Computed values

Compound  Symmetry  System  Functional  Remark  Magnetization M [μB per atom]
(001)-oriented Au4Fe surface  I4/mmm  9.9 Å thick film  DFT-HSE06  -  0.67
(11-20)-oriented NiCo2Fe surface  R3m  4.9 Å thick film  DFT-PBEsol  -  1.73
(110)-oriented FeCo surface  Pm-3m  5.9 Å thick film  DFT-PBEsol  -  2.24
Ni4Pt2Co3  -  (100) film, thickness ≈ 11 Å, indices referred to the ordered cell, Fe substituted for the outermost Ni  DFT-HSE06  -  1.35
dicalcium manganate (Ca2MnO4)  Pbam  (010) slab, 13.9 Å thick film  DFT-HSE06  -  0.43
Mg3Gd2Ni2  Cmmm  -  DFT-PBEsol  -  2.05
NiBaO2  P3121  -  LDA+U  -  0.50
(001)-oriented Au6Pd2Cr surface  C2/m  12.1 Å thick film  DFT-HSE06  not the ground state  0.50
(001)-oriented VTiO4 surface  C2/m  6.2 Å thick film  PBEsol+SOC  -  0.16
Mn2WTa3  -  (101) film, thickness ≈ 12 Å, indexed as {310} in the underlying cubic cell  DFT-HSE06  -  0.35
WMoHfO9  P4mm  -  DFT-HSE06  -  0.17
Nb2Co7  C2/m  (001) surface, 5.8 Å film  HSE03  -  1.54
Pt4Co  -  (10-11) film, thickness ≈ 7 Å, indexed as {733} in the underlying cubic cell  DFT-PBEsol  -  0.55
FeMnNi2  C2  -  HSEsol  -  2.05
Ba3MnN3  P63/m  -  r2SCAN+SOC  -  0.15
RhCrAs  P-62m  -  DFT-PBEsol  not the ground state  1.11